Simulation summary

intermetallic Pd2Pt6In [P42/mnm, #136]
functional: r²SCAN
reflectivity at 450 nm: 64 %
reflectivity at 550 nm: 68 %
reflectivity at 633 nm: 72 %
reflectivity at 650 nm: 72 %

sodium beryllium tin fluoride (Na2BeSnF6) [P1, #1]
functional: r²SCAN
hole effective mass along the a axis: 1.2 m₀
mh* (12° from b*): 4.1 m₀
effective mass of holes in a direction inclined at 20° to [01−1]: 14 m₀

silver iron chromium selenide (AgFeCr4Se8) [F-43m, #216]
functional: r²SCAN
rate of change of the band gap with pressure: -30.5 meV/GPa
calculated bandgap volume deformation potential αV: 2.26 eV
calculated dE_g^dir/d ln V: 0.43 eV
logarithmic derivative of the magnetic moment with respect to volume: 0.52
bulk modulus of elasticity: 74.2 GPa

gadolinium iron boride (GdFeB4) [Pbam, #55]
functional: r²SCAN
electron occupation of the 2p subshell per boron atom: 2.5
centroid of the occupied B 2p PDOS (EF = 0): -4.40 eV

intermetallic Co8Ir [I4/mmm, #139]
functional: r²SCAN
μ0M: 1.83 T
spin polarization of the density of states at the Fermi level: -58 %

intermetallic HfNbAu [P4/nmm, #129]
functional: r²SCAN
distance between nearest niobium atoms: 2.83 Å
Hf–Au nearest-neighbor distance: 2.84 Å

scandium chromium neptunium oxide (Sc2CrNpO8) [Cmmm, #65]
functional: r²SCAN
absolute local spin moment on Cr including SOC: 1.68 Bohr magnetons
absolute local spin moment on Np including SOC: 0.99 Bohr magnetons

Sr3Pd4Zn2 [C2/m]
functional: r²SCAN
unscreened plasma energy of the conduction electrons: 4.26 eV
smallest eigenvalue of the unscreened plasma frequency tensor: 3.35 eV
energy of the lowest-lying plasmon: 7.02 eV
plasmonic quality factor −ε1/ε2 at 633 nm: 0.46
fraction of incident sunlight absorbed by an opaque specimen: 40 %
T_vis of a 10 nm film: 45 %

intermetallic Ba2Au4ZnIn3 [P-4m2, #115]
functional: r²SCAN
absolute value of eQV_zz/h at the zinc nucleus: 14.5 MHz
maximum zinc nuclear quadrupole resonance (NQR) frequency: 4.35 MHz

Ca2AgAu [Amm2]
functional: r²SCAN
unscreened plasma energy of the conduction electrons: 4.76 eV
smallest eigenvalue of the unscreened plasma frequency tensor: 4.11 eV
energy of the lowest-lying plasmon: 8.15 eV
plasmonic quality factor −ε1/ε2 at 633 nm: 0.50
fraction of incident sunlight absorbed by an opaque specimen: 33 %
T_vis of a 10 nm film: 41 %

HfNF [R-3m, #166]
functional: r²SCAN
conduction-band density-of-states effective mass: 4.3 m₀
conduction band effective density of states Nc at 300 K: 2.2e+20 per cm³
energy separation between the two lowest conduction bands: 1.67 eV
hole effective mass mp*: 1.4 m₀
hole density-of-states effective mass: 5.6 m₀
hole effective density of states (Nv) at 300 K: 3.3e+20 per cm³

intermetallic LiAcPt2In [I-4m2, #119]
functional: r²SCAN
electron occupation of the 5s subshell per indium atom: 1.2
centroid of the occupied In 5s PDOS (EF = 0): -5.95 eV
electron occupation of the 5p subshell per indium atom: 2.1
centroid of the occupied In 5p PDOS (EF = 0): -2.94 eV